monoclinic Cs2Au2Se3 [C2/c]
functional: r2SCAN+rVV10
net magnetic moment μ: 0.0 μ_B/atom